Q: What does B3LYP-D4/C-PCM with no outer waters give for the aqueous [Co(NH3)4(OH)(H2O)]²⁺ ion (octahedral, singlet)?
A: The shortest bond length from Co to ammonia is 1.934 Å, the longest bond length from Co to ammonia is 1.983 Å, the Co–OH bond length is 1.888 Å and the d(Co–OH2) is 1.993 Å.